crystal & symmetry & system & method & remark & result & expt. \\
\hline
MoO2Cl2 & - & substitutional hydrogen on the oxygen site (H_{O}) (site 2 of 2) in a sheet, 1-in-8 replacement & HSE06 & - & substitutional energy 3.04 eV & - \\
V3Mo5N8 & P2/m, #10 & neutral molybdenum monovacancy (v_{Mo}) (site 1 of 4), 32-site supercell & HSE03 & - & DOS within ~0.4 eV of EF 0.314 states/eV per atom & - \\
Ca2Pt3CuAs4 & C222 & Si substituting for As (site 2 of 3), 1 in 12 & r2SCAN & - & unit cell dimension a 6.033 Å; b lattice parameter 6.046 Å; cell length c 10.28 Å; mean dopant–neighbour distance over the 4 closest atoms 2.410 Å; volumetric strain based on volume per atom -0.882 % & - \\
Co2Pd6Ni & Fmmm, #69 & (010) surface, 11.1 Å thick & PBEsol & - & magnetic moment per atom 0.77 Bohr magnetons per atom & - \\
chalcopyrite CdSnSb2 & - & - & PET-MAD-S 1.6 (machine-learned potential) & - & formation energy per atom -0.09 eV per atom & - \\
V2MoAl & P42/mmc & - & r2SCAN & - & DOS within ~0.4 eV of EF 1.129 states/eV per atom & - \\
Hf2NiAsP & P6_3/mmc, #194 & (10-10) surface, 13.0 Å thick & r2SCAN & - & workfunction 3.88 eV & - \\
tetragonal FeSi2 & - & - & AM05 & - & DOS within ~0.4 eV of EF 0.401 states/eV per atom & - \\
Sr3In2Sn2 & Immm & (010) surface, 9.8 Å film & HSE06 & - & calculated band gap 0.00 eV & - \\
Ca2VIr3 & P6_3/mmc, #194 & neutral vanadium monovacancy (v_{V}), 36-site supercell & HSE03 & - & DOS within ~0.4 eV of EF 0.542 states/eV per atom & - \\
SrRhCoSi2 & I-4m2 & Ge substituting for Si, 1 in 10 & rVV10 & - & DOS within ~0.4 eV of EF 0.453 states/eV per atom & - \\
Fr2HCl & R-3m, #166 & (10-10) surface, 8.2 Å thick & HSE06 & - & calculated minimum direct band gap 2.620 eV & - \\
ScZrBi & P4/nmm, #129 & (001) surface, 7.9 Å thick & SCAN+rVV10 & - & workfunction 2.98 eV & - \\
CdAs2 & Pna2_1, #33 & neutral arsenic monovacancy (V_{As}) (site 2 of 2), 24-site supercell & HSE06 & - & calculated max. energy gap near EF 0.309 eV; calculated energy separation between the highest filled and lowest empty states 0.000 eV & undoped CdAs2 (I4122): band gap 1.0 eV (approximate value, crystalline) \\
Y3PSb2 & I4/mmm, #139 & (100) surface, 6.3 Å thick & LDA & doubtful: it includes the strain energy of another functional's geometry & surface energy γ 1.36 J/m2 & - \\
rocksalt InAs & Fm-3m, #225 & substitutional palladium on the indium site (Pd_{In}), 1-in-16 replacement & HSE06 & - & DOS within ~0.4 eV of EF 0.427 states/eV per atom & - \\